CaZrPt$_{2}$Pb (space group Cmmm) (at 2 GPa) was studied in GGA-PBEsol (remark: doubtful: the k-mesh, or the interpolation on it, may be too coarse), where its electronic density of states near the Fermi level (within about 0.2 eV) equals 0.495 states/eV per atom.

Pd4SiGe3 (space group Pm) (at 20 GPa) was studied in TPSS, where its electronic density of states near the Fermi level (within about 0.2 eV) equals 0.238 states/eV per atom.